DFT results

Au / GGA-PBE / Fermi-surface average of vF 13.31 10⁵ m/s / Voigt–Reuss–Hill shear modulus 19.81 GPa / modulus of elasticity (Hill average) 56.73 GPa / elastic constant C11 154.1 GPa / elastic constant C12 131.0 GPa / elastic constant C44 28.45 GPa; vs observed: shear modulus 28 GPa (fcc, 293 K), Young's modulus 82.7 GPa (fcc), C11 189 GPa (fcc), C12 162.98 GPa (single crystal, 296.5 K), C44 42 GPa (cubic, single crystal, 296.5 K)
TiN (P63/mmc), on the lattice of HfN / SCAN (remark: doubtful) / Fermi-surface average of vF 2.952 10⁵ m/s
tetragonal RuPt₂Ni (P4/mmm, no. 123) / GGA-PBEsol (remark: doubtful) / Fermi-surface average of vF 2.725 10⁵ m/s
tetragonal ZnSiAs₂ (P4/mmm, no. 123) / GGA-PBEsol (remark: doubtful) / Fermi-surface average of vF 9.758 10⁵ m/s
CsCl-type TiRh / DFT-LDA (remark: doubtful) / Fermi-surface average of vF 3.005 10⁵ m/s
1T-PtTe₂ / r²SCAN (remark: doubtful) / Fermi-surface average of vF 5.646 10⁵ m/s
NbN (P63/mmc), on the lattice of ZrN / GGA-PBE (remark: doubtful) / Fermi-surface average of vF 4.490 10⁵ m/s
tetragonal CdSnS₂ (P4mm, no. 99) / GGA-PBEsol / Fermi-surface average of vF 3.970 10⁵ m/s
tetragonal ThSi₂ (I4/mmm, no. 139) / DFT-LDA / Fermi-surface average of vF 5.882 10⁵ m/s / ΔE relative to I41/amd 307.4 meV per atom
cubic Sb (Pm3̄m, no. 221), at 6 GPa / PBE+D3(BJ) / Fermi-surface average of vF 16.64 10⁵ m/s
cubic TiTaRu₂ (Fm3̄m, no. 225), at 12 GPa / revPBE / Fermi-surface average of vF 3.574 10⁵ m/s
orthorhombic HfTiSi₂ (Cmmm, no. 65) / r²SCAN (remark: doubtful) / Fermi-surface average of vF 4.283 10⁵ m/s
cubic LiRhPtBi (F4̄3m, no. 216), at 3 GPa / WC / Fermi-surface average of vF 2.929 10⁵ m/s
L12 Cu₃Ag (Pm3̄m, no. 221) / TPSS (remark: doubtful) / Fermi-surface average of vF 8.716 10⁵ m/s
orthorhombic TiVSi₂ (Cmmm, no. 65), at 8 GPa / RPBE (remark: doubtful) / Fermi-surface average of vF 3.317 10⁵ m/s
trigonal Ru₂PtNi (P3m1, no. 156), -1.5% (0001) biaxial strain / DFT-LDA / Fermi-surface average of vF 3.237 10⁵ m/s
L12 Ni₃Ge / PW91 / Fermi-surface average of vF 1.648 10⁵ m/s
rhombohedral NaTiNBr (R3m, no. 160), under biaxial strain of +2% in the (112̄0) plane, other dimensions fixed / GGA-PBEsol / Fermi-surface average of vF 1.753 10⁵ m/s / maximum local spin moment 0.745 μ_B / ΔE vs. the undeformed cell 5.996 meV per atom / mean in-plane stress σ∥ (positive = tensile) 3.098 GPa
CuAsTe2 (R-3m) / GGA-PBEsol (remark: doubtful) / Fermi-surface average of vF 8.523 10⁵ m/s
hexagonal NbCu (P6₃/mmc, no. 194) / GGA-PBEsol / Fermi-surface average of vF 2.843 10⁵ m/s
Ag / WC / Fermi-surface average of vF 13.82 10⁵ m/s
alpha-Zr (P63/mmc) / r²SCAN (remark: doubtful) / Fermi-surface average of vF 3.440 10⁵ m/s
PtNiAuZn (F-43m) / r²SCAN / Fermi-surface average of vF 4.948 10⁵ m/s
orthorhombic Mo₂CoNi (Pmmm, no. 47), with the lattice vectors of Fe₂CoNi / GGA-PBEsol (remark: doubtful) / Fermi-surface average of vF 3.856 10⁵ m/s